Simulation summary

| compound | symmetry | case | functional | remark | result |
|---|---|---|---|---|---|
| non-crystalline InGaZnO4 formed by cooling at 3 kelvin per picosecond | - | O atom (bonded to 2 Ga and 1 Zn; 2.46 Å from the defect) at interstitial H (charge -1; as H on metal; nearest metals Zn at 1.6 Å, Ga at 1.7 Å, Zn at 3.0 Å, Ga at 3.2 Å and In at 3.3 Å) | DFT (r2SCAN) | such values missed their lab check; a learned potential made the glass; usually not the lowest form at this charge | C_Q (e²qQ/h) of ¹⁷O -4.36 MHz; asymmetry η_Q of the quadrupole coupling tensor 0.47 |
| wurtzite BeO | - | Be-site B, net spin 0 μB at charge -3 and 1 μB at charge -4, in a metastable form at charge -3 | hybrid DFT (HSE06) | the same atoms are lower as another defect; an unsure charge correction; such values missed their lab check | emission FWHM at 0 K for hole capture in charge state -4 0.73 eV |
| sublimation 1/2 Ti2(iPr-amd)2Cl6(s) → TiC8Cl3H17N2(g) | - | molecular crystal, space group P21/c, 2 formula units per primitive cell | r²SCAN+rVV10//rev-vdW-DF2 | the same calculation in rev-vdW-DF2 missed its lab check on differences between like compounds | sublimation energy excluding zero-point and thermal contributions 125.9 kJ/mol; Δ_subH at 298 K 121.8 kJ/mol |
| the reaction Si2H6* → 2 SiH3* on Ru(10-15) precovered with 2.4 Me-amd per nm² | - | 1.69 nm² cell, Me-amd: N,N'-dimethylacetamidinate | harmonic transition-state theory on rev-vdW-DF2 | this method missed its lab check on clean surfaces' barriers; the barrier may be far too high, as the path may not begin at the reactant's lowest pose; any barrier to entering the layer is left out; only an estimate, as no saddle converged | log10 of the probability of reaction per impinging gas molecule at 300 °C, provided the layer does not block it 0.0 |
| wurtzite GaN | P63mc | Li on Ga's site next to Sn on Ga's site, in its lowest form at each charge | DD-r²SCAN | not checked against measurements | lowest principal value of the defect elastic dipole, q = -1, Fermi energy at the valence-band maximum (expansion positive) 8.1 eV; median eigenvalue of P_ij for q = -1 and E_F = E_v (positive = lattice expansion) 9.0 eV; largest eigenvalue of the defect force-dipole tensor at charge -1, with the Fermi level at the valence band edge (positive when the defect expands the lattice) 9.6 eV |
| short-circuited TiN(111)/Hf0.5Zr0.5O2(001)/TiN(111) capacitor with a polar Pca2_1 film and Ti-terminated electrodes | - | 8 cation planes thick, ordered alloy, rock-salt TiN strained to fit the film, abrupt single-domain model, polarization counted from cubic fluorite, with W in place of all the outermost cations and 1 O added for each outermost cation at its top interface | PBEsol with a finer k-mesh on r²SCAN+rVV10 geometries | not checked against measurements | energy difference between polarization states (up minus down) -1.20 J m-2 |
| H on O's site in a stack of monoclinic HfO2(010) between Mo(110) electrodes | - | 9.7 Å from the electrode's outer plane at interface 1, in the monoclinic HfO2, at a site bonded to 3 Hf, 9.4×10¹³ per cm² | DFT (r2SCAN) | one site in one model | charge state at the electrode Fermi level 1 e; Bader electron transfer from the defect to the electrode 0.23; Bader charge of the H atom -0.64 e; nearest-neighbour distance of the H atom (H–Hf) 2.100 angstrom |
| the reactant complex of the gas-phase protolysis Ta(NH2)2Cl3 + NH3 → Ta(NH2)3Cl2 + HCl | - | singlet | ωB97X-D3(BJ) | - | d(H–Cl) for the bond formed by the reaction 2.83 angstrom; Mayer bond order (MBO) of the H–Cl bond created during the reaction 0.00 |
| C-type Y2O3 | - | complex of O-site F and O-site F, charge +1, spin 1/2, about C1 symmetry | hybrid DFT (HSE06) | this charge is never the stable one | total net spin on fluorine atoms 0.19 electrons; total net spin on oxygen atoms 0.29 electrons; total net spin on yttrium atoms 0.53 electrons |
| amorphous Ga-Zn oxide (Ga:Zn = 1:1) | - | Ga atom (bonded to 4 O; 3.26 Å from the defect) at an O vacancy (charge 0; the missing O was bonded to 1 Ga and 2 Zn; nearest metals Ga at 1.4 Å, Zn at 1.5 Å, Zn at 1.8 Å, Ga at 3.3 Å and Ga at 3.4 Å) | LAK on r²SCAN geometries | such values missed their lab check; a learned potential made the glass | quadrupole interaction constant C_Q of the ⁷¹Ga nucleus 22.6 MHz |
| a-In–Ga–Zn–O with cation ratio In:Ga:Zn = 2:3:1 | - | In atom (neighbours O at 2.04, 2.07, 2.10 and 2.41 Å; nearest metal Zn at 2.93 Å; 1.41 Å from the defect) at an O vacancy (charge +1; the missing O was bonded to 1 In and 2 Ga; nearest metals In at 1.4 Å, Ga at 2.0 Å, Ga at 2.4 Å, In at 3.3 Å and Zn at 3.5 Å) | DFT (r2SCAN) | not checked against measurements; a learned potential made the glass; this method's Ga and In couplings were 30 to 70% too small in two measured radicals; the isotropic part lacks core polarization; this form is never the stable one in HSE06 | isotropic hyperfine parameter a for In-115 1237 MHz; ¹¹⁵In hyperfine interaction along the principal axis of weakest coupling 1177 MHz; ¹¹⁵In HFCC (intermediate-magnitude principal component) 1180 MHz; principal hyperfine parameter A_ii of ¹¹⁵In (largest in magnitude) 1353 MHz |
| 4H-SiC | - | complex of Si-site Al and the C self-interstitial, 4H polytype, charge +3, on the Si site with 4 C at 1.88 to 1.89 Å, atom: Al with 5 C at 1.87 to 2.13 Å and 2 Si at 2.49 Å, part of the defect | PBEsol ΔSCF on r²SCAN geometries | such values missed their lab check, which had only other elements | Al 2p core-level binding energy shift relative to substitutional Al on the Si site in charge state -1 2.73 eV |
| bare monoclinic HfO2(001) | - | N atom (bonded to 2 C and Hf, and to Hf of the surface; N-C 1.47 to 1.48 Å, N-Hf 2.52 Å, N-surface Hf 2.18 Å) of intact adsorbed HfCp(NMe2)3, coverage 0.95 per nm² | r²SCAN ΔSCF on r²SCAN+rVV10 geometries | its lab check passed, but had no case like this; the surface is metastable, as it has a lower form; partly dissociated, with a bond stretched by over 18%; a bond of the surface opens | E_B(N 1s) (adsorbate-free surface E_vac = 0, calibrated to one experimental line) 403.59 eV |
| antiferrodistortive SrTiO3 | - | Ti-site vanadium, charge 0, spin 1/2, about C1 symmetry, nucleus: O with 1 Ti at 1.89 Å, 1 V at 2.02 Å and 2 Sr at 2.69 to 2.70 Å, 2.02 Å from the atom with the most spin | r²SCAN on HSE06 geometries | some of the distortion may be the host's own | oxygen-17 quadrupole coupling constant (QCC) -1.26 MHz; site spin magnetisation (Voronoi-cell integration) -0.011 electrons |
| pristine AlN (10-10) facet | - | N atom (in C10H24N3W; bonded to C and W) of reacted W(NtBu)2(NMe2)2 (split into C10H24N3W (on Al and N) and C2H6N (on Al)), coverage 0.59 per nm² | PBEsol ΔSCF on r²SCAN+rVV10 geometries | its lab check passed, but had no case like this; other products may be lower | E_B(N 1s) (adsorbate-free surface E_vac = 0, calibrated to one experimental line) 403.18 eV; N 1s binding energy shift relative to the substrate peak 1.83 eV |
| a-In–Ga–Zn–O with cation ratio In:Ga:Zn = 2:1:2 | - | In atom (bonded to 5 O; to 6 O without the defect; 2.71 Å from the defect) at an O vacancy (charge +2; the missing O was bonded to 2 In, 1 Ga and 1 Zn; nearest metals Ga at 2.1 Å, Zn at 2.4 Å, In at 2.4 Å, In at 2.7 Å and Ga at 3.0 Å) | DFT (r2SCAN) | such values missed their lab check, which had only other elements; a learned potential made the glass; includes a lasting rearrangement of the glass | C_Q(¹¹⁵In) -212 MHz; asymmetry η_Q of the quadrupole coupling tensor 0.34 |
| amorphous In-Ga-Zn oxide (In:Ga:Zn = 3:2:1) | - | O atom (bonded to 3 In and 1 Ga at 1.85 to 2.35 Å), defect-free, quenched sample 5 | HSE06 on r²SCAN geometries | such values missed their lab check; a learned potential made the glass | C_Q (e²qQ/h) of ¹⁷O -2.83 MHz |
| hydroxylated anatase TiO2(001) surface (4.7 terminal OH/nm²) | - | Cl atom (bonded to Al; accepting an H bond from O; one of 3 alike) of intact adsorbed AlCl3, coverage 0.78 per nm² | r²SCAN+rVV10 | the real surface's full reconstruction is left out | bond length d(Cl-Al) 2.13 angstrom; H-bond distance as acceptor, measured to the H on the donor O 2.27 angstrom; z − z(top heavy atom of the adsorbate-free surface) 2.0 angstrom |
| a-Si3N4 surface model with 4.3 NH2 sites and 4.3 NH sites per nm² | - | etch step (*N)2SiF2 + HF(g) + HF(g) → (*N)SiF3 + *NH + HF(g) (HF breaking the Si-N back bond, with a second HF as the proton's relay; once the site has reacted with 1 HF), at the Si that starts bonded to F at 1.59, F at 1.60, N at 1.71 and N at 1.73 Å, whose 1.71 Å bond breaks, 1.16 nm² cell | rev-vdW-DF2//r²SCAN+rVV10 | not checked against measurements; a better way to the gas may need less; its edge-sharing tetrahedra may be unusually reactive; one patch of a glass that a learned potential made; one site of one small amorphous model; the surface is metastable, as it has a lower form | desorption energy E_des of the volatile product 0.43 eV |
| amorphous In-Ga-Zn oxide (In:Ga:Zn = 1:1:2) | - | O atom (bonded to 2 In, 1 Ga and 1 Zn; 3.75 Å from the defect) at interstitial H (charge -1; as a hydroxyl; nearest metals Zn at 2.4 Å, Zn at 2.4 Å, Zn at 2.5 Å, Zn at 2.8 Å and In at 2.9 Å) | LAK on r²SCAN geometries | such values missed their lab check; a learned potential made the glass; it may ionize in a larger cell; metals trap two of the electrons, and in HSE06 such forms are almost never as stable as charge +1; includes a lasting rearrangement of the glass | C_Q (e²qQ/h) of ¹⁷O 2.69 MHz |
| bixbyite In2O3 | Ia-3 | Zn on In's site next to Zr on In's site, charge +1, spin 1/2, on the In site with 6 O at a mean 2.19 Å and the In site with 6 O at a mean 2.19 Å, about C1 symmetry, nucleus: Zr with 6 O at 2.06 to 2.19 Å, part of the defect, 6.17 Å from the atom with the most spin | PBEsol on HSE06 geometries | - | quadrupole interaction constant eQV_zz/h for zirconium-91 32.7 MHz; site spin magnetisation (Voronoi-cell integration) 0.000 electrons |
| SiH2CH3 adsorbed on Si-terminated C54-TiSi2(111) precovered with 3.9 (Cp) per nm² | - | 1.82 nm² cell | rev-vdW-DF2 | the layer has a lower arrangement that the search missed | adsorbate net charge from Bader charge analysis -0.07 e; change in work function due to adsorption -0.13 eV; wavenumber of the stiffest harmonic adsorbate mode 3057 cm⁻¹ |
| OH-terminated α-cristobalite SiO2(101) with 4.9 OH nm⁻² as single silanols | - | reaction O-AlMeCl* + N2O → O-AlCl(OMe)* + N2 (oxidant's insertion; following O-H* + AlMe2Cl → O-AlMeCl* + CH4; the grafted Al is bonded to one O and one OH of the surface), 1.63 nm² cell | RPBE//r²SCAN+rVV10 | not checked against measurements | intrinsic activation energy (adsorbed state to transition state) 1.90 eV; E_TS relative to the separated reactants 1.95 eV; reverse energy barrier from the product state before desorption 4.83 eV; overall ΔE‡ including the desorption step (greatest rise from any state to any that follows it) 1.95 eV |
| ordered Hf0.5Zr0.5O2 | Pc, #7 | complex of Hf-site W and a H interstitial, net spin 1 μB at charge +2 and 2 μB at charge +1, in a metastable form at charge +1 | HISS | the pair isn't bound at some charges; such values missed their lab check | classical (Franck-Condon) emission energy for radiative electron capture at charge +2 1.74 eV; vertical excitation energy from the defect level to the CBM, initial charge state +1 3.79 eV |